SnTiN2Cl2 in Pmm2 / PBE+D3(BJ) (remark: doubtful) / average of the 4 shortest interatomic distances from the Sn site 2.135 angstrom
TiVO4 in Pmc2_1 / DFT-PBE / D(E) averaged from about 0.4 eV below to about 0.4 eV above E_F 0.204 states/eV per atom / spin polarization P close to the Fermi level 77.40 % / largest local spin magnetic moment μ_spin 1.120 μB
SnO in Pmn2_1, uniaxially strained by -2% along [001] / revPBE+D3(BJ) (remark: doubtful: it relaxed to a cell whose proportions differ from the given one's by over 8%) / hole effective mass (harmonic mean over directions) 0.995 m₀ / E(ε) − E(0) 0.560 meV atom⁻¹ / uniaxial normal stress (compression negative) -0.750 GPa
alpha-Si3N4 in P31c, +3% biaxial strain in the (11-20) plane / GFN1-xTB (tight binding) / electron effective mass m* 0.99 m₀; vs measured: Si3N4 (amorphous): electron mass = 0.5 m_e (film, approximate value)